Simulation summary

KNa2IrN2 (Pnnm) | hybrid DFT (HSE06) | calculated band gap: 3.33 eV